DFT results

Compound, Symmetry, Theory, Result
AgTeCl5F, I4mm, PBEsol, density of states within about 0.4 eV of the Fermi energy 0.152 states/eV per atom
W₂Mo₂Co intermetallic, "P1, no. 1", PBEsol+DMFT, calculated bandgap 0.00 eV